Simulation summary

| compound | symmetry | functional | bulk modulus K [GPa] |
|---|---|---|---|
| ScTi$_{3}$C$_{4}$ | Cmmm, #65 | GFN1-xTB (tight binding) | 217 |